Calculated properties

## Ti2NbVO8 [Cm], -2% biaxial strain in the (001) plane
GGA-PBEsol results
longest distance from Ti to its first shell of neighbours: 2.180 Å
strain normal to the (001) plane: 1.757 %

## TiW [Cmmm], +1.2% uniaxial strain along [001]
GGA-PBE results
longest distance from Ti to its first shell of neighbours: 2.766 Å
mean transverse strain: -0.367 %

## TiMoGe2Si2 [C2, #5], (100) plane strained biaxially by +1.2%
GGA-PBEsol results
longest distance from Ti to its first shell of neighbours: 3.290 Å
strain normal to the (100) plane: -0.611 %

## LiAlTi2O6 [Pmm2], at 9 GPa
GGA-PBE results
longest distance from Ti to its first shell of neighbours: 1.892 Å
change in volume: -21.69 %

## HfTiO4 [Pmn2_1, #31], at p = 2 GPa
GGA-PBE results
longest distance from Ti to its first shell of neighbours: 2.025 Å
change in volume: -0.941 %

## TiPdNi2Si4 [Pm, #6], (001) plane strained biaxially by -3%
DFT-LDA results
remark: doubtful
longest distance from Ti to its first shell of neighbours: 2.925 Å

## C49 TiSi2
GGA-PBE results
longest distance from Ti to its first shell of neighbours: 2.825 Å

## Sr2HfTiO6 [Pmm2, #25], (010) plane strained biaxially by -1.5%
r²SCAN results
longest distance from Ti to its first shell of neighbours: 2.110 Å
strain normal to the (010) plane: 0.835 %

## Ba2ZrTiO6 [Pmm2, #25], (001) plane strained biaxially by +1%
GGA-PBE results
longest distance from Ti to its first shell of neighbours: 2.097 Å
strain normal to the (001) plane: -0.769 %

## Ba2TiRuO6 [Pmm2, #25]
GGA-PBEsol results
longest distance from Ti to its first shell of neighbours: 2.008 Å

## Ti3WSi8 [Amm2], +2% uniaxial strain along [100]
GGA-PBE results
longest distance from Ti to its first shell of neighbours: 2.799 Å
mean transverse strain: -0.641 %

## TiVGe4 [F222, #22], -1.6% uniaxial strain parallel to [100]
GGA-PBE results
longest distance from Ti to its first shell of neighbours: 2.862 Å
mean transverse strain: 0.301 %

## ZrTiSi2 [Pmn2_1, #31]
GGA-PBE results
longest distance from Ti to its first shell of neighbours: 2.784 Å

## TiNbMoSi6 [P2, #3], (001) plane strained biaxially by +1.5%
r²SCAN results
longest distance from Ti to its first shell of neighbours: 2.851 Å
strain normal to the (001) plane: -0.588 %

## Ti3PtSi4 [Pm, #6], -1.5% uniaxial strain parallel to [001]
r²SCAN results
longest distance from Ti to its first shell of neighbours: 2.761 Å
mean transverse strain: 0.479 %

## HfTi3Si2Ge2 [Pm], -2% uniaxial strain along [100]
GGA-PBEsol results
longest distance from Ti to its first shell of neighbours: 2.894 Å
mean transverse strain: 0.521 %

## FeB-type TiSi, +2.4% uniaxial strain parallel to [001]
GGA-PBEsol results
longest distance from Ti to its first shell of neighbours: 2.760 Å
mean transverse strain: -0.494 %

## TiWAl4 [Amm2, #38], -1% uniaxial strain parallel to [001]
GGA-PBEsol results
longest distance from Ti to its first shell of neighbours: 2.872 Å
mean transverse strain: 0.368 %

## Ti2RuIrO8 [Cmm2, #35], -1% uniaxial strain parallel to [010]
GGA-PBE results
longest distance from Ti to its first shell of neighbours: 2.047 Å
mean transverse strain: 0.271 %

## BaCaTi2O6 [Imm2, #44], [100] axis strained by -3%, remaining dimensions unchanged
GGA-PBE results
remark: doubtful
longest distance from Ti to its first shell of neighbours: 2.149 Å

## TiPtSi2 [Pmn2_1, #31]
GGA-PBE results
longest distance from Ti to its first shell of neighbours: 3.145 Å

## Hf4Ti3N7 [C2/m], +2% uniaxial strain along [010]
r²SCAN results
longest distance from Ti to its first shell of neighbours: 2.273 Å
mean transverse strain: -0.510 %

## TiTa2W2Cr [C2/m, #12], +1.2% uniaxial strain parallel to [100]
GGA-PBEsol results
longest distance from Ti to its first shell of neighbours: 2.597 Å
mean transverse strain: -0.371 %

## TiTa2NbC4 [Cmmm], +1.6% biaxial strain in the (001) plane
DFT-LDA results
longest distance from Ti to its first shell of neighbours: 2.209 Å
strain normal to the (001) plane: -0.890 %

## HfTi2N3 [Immm, #71]
GGA-PBE results
longest distance from Ti to its first shell of neighbours: 2.212 Å

## TiWAl [Fmm2, #42]
GGA-PBEsol results
longest distance from Ti to its first shell of neighbours: 3.307 Å

## HfZrTi2O8 [C222, #21], (001) plane strained biaxially by +1.5%
GGA-PBE results
longest distance from Ti to its first shell of neighbours: 2.003 Å
strain normal to the (001) plane: -1.746 %

## Ti3VSi2Ge2 [Pmmm, #47], at p = 4 GPa
GGA-PBE results
longest distance from Ti to its first shell of neighbours: 2.910 Å
change in volume: -3.119 %

## ZrTiPd2Si4 [Pm, #6], (100) plane strained biaxially by +1%
r²SCAN results
longest distance from Ti to its first shell of neighbours: 2.742 Å
strain normal to the (100) plane: -1.099 %

## TiMoSi4 [F222, #22], +3% uniaxial strain parallel to [001]
GGA-PBE results
longest distance from Ti to its first shell of neighbours: 3.226 Å
mean transverse strain: -0.885 %

## TiVGeSi3 [C2, #5], -1.2% uniaxial strain parallel to [100]
GGA-PBE results
longest distance from Ti to its first shell of neighbours: 2.809 Å
mean transverse strain: 0.197 %

## HfZrTi2Ge4Si4 [C222, #21]
r²SCAN results
longest distance from Ti to its first shell of neighbours: 2.962 Å